Compound; Symmetry; Case; Functional; Result
Sr3PdCu; -; (010) surface slab, slab thickness of about 8 Å, surface indexed in the ordered cell; DFT (PBEsol); "lattice constant a 7.233 Å; lattice constant b 10.85 Å; mean distance to the nearest neighbour 2.806 Å; height between the outermost atoms 6.466 Å"
SrHF; P4/nmm; O_F center, 1 out of 8; r2SCAN meta-GGA; "lattice constant a 4.131 Å; lattice constant c 5.885 Å; mean distance from the doped site to its 4 nearest neighbours 2.376 Å; change in volume per atom 1.577 %"